{"formula": "monoclinic Ba2WO3F4", "sg": "Cc, monoclinic", "xc": "DFT-r2SCAN", "formation energy [eV per atom]": -3.46}
{"formula": "rhombohedral Zn2In(BO3)I2", "sg": "R3, rhombohedral", "xc": "DFT-r2SCAN", "formation energy [eV per atom]": -1.52}
{"formula": "orthorhombic Ru2ZnB", "sg": "Amm2, orthorhombic", "xc": "DFT-r2SCAN", "formation energy [eV per atom]": -0.16}
{"formula": "rock-salt cesium fluoride", "xc": "DFT-r2SCAN", "formation energy [eV per atom]": -2.86, "measured": "formation enthalpy -553 kJ/mol (298 K)"}
{"formula": "tetragonal BaMo2P2", "sg": "I4/mmm, tetragonal", "xc": "DFT-r2SCAN", "formation energy [eV per atom]": -0.78}
{"formula": "KLiO", "sg": "P4/nmm", "xc": "r2SCAN+U", "formation energy [eV per atom]": -1.48}
{"formula": "tetragonal NaPd2In", "sg": "I4/mmm, tetragonal", "xc": "DFT-PBEsol", "formation energy [eV per atom]": -0.34}
{"formula": "cubic calcium magnesium silicide", "sg": "F-43m, cubic", "xc": "DFT-r2SCAN", "formation energy [eV per atom]": -0.41}